Calculated properties

r2SCAN predicts that TiNb2O7 [Cm] has a calculated Kane energy parameter of the lowest vertical band-to-band transition of 0.11 eV.
r²SCAN with the coupling to phonons gives Nb2Se [P4/nmm] a r2SCAN Sommerfeld coefficient of 8.55 mJ/(mol K²).
r2SCAN predicts that NaLa5Ti5O18 [R3] has a cell volume per atom of 12 Å^3/atom.
Boltzmann equation in PET-OMAD, on a structure that the potential relaxed and DFT didn't predicts that Cs2HfAs2 [Ibam] (temperature: 300) has an off-diagonal share of the lattice thermal conductivity at 300 K in an MLIP-based BTE calculation of 15 %, a proportion of heat-carrying phonon scattering due to 4-phonon interactions at 300 K (Peierls-Boltzmann equation, machine-learning force field) of 20 % and a phonon mean free path at 50% cumulative lattice thermal conductivity at 300 K (BTE, machine-learning potential) of 4.7 nm.